{"compound": "α-cristobalite SiO2(101) with 4.9 single silanols per nm²", "system": "band of the rock of CH3 bonded to O (2 modes per cell) at the reacting site after the step O-H* + SiMe3(OMe) → O-SiMe2(OMe)* + CH4, 1.6 nm² cell", "method": "r2SCAN+rVV10", "remark": "such values missed their lab check in r2SCAN+rVV10; the product may have lower forms", "lowest harmonic frequency in the band [cm-1]": 1179, "harmonic vibrational frequency of the band's highest mode [cm-1]": 1198}